First-principles data

BiAgBa$_{2}$O$_{6}$ (Fm$\bar{3}$m, No. 225) was studied in r2SCAN, where its modulus of rigidity equals 32 GPa and its Young's modulus of elasticity equals 88 GPa.
Within r2SCAN, MgCa$_{5}$Li$_{8}$Si$_{4}$N$_{12}$ (C2/m, No. 12) is found to have an E$_{form}$ of -1.12 eV atom⁻¹.
Within HSE06, Mg4InPTe4 (Imm2) is found to have a mean atomic volume of 31.9 Å3/atom.
Within r2SCAN, In$_{5}$Zn$_{2}$Pd$_{4}$Ni$_{13}$N$_{4}$ (P4/mmm, No. 123) is found to have an incompressibility of 183 GPa.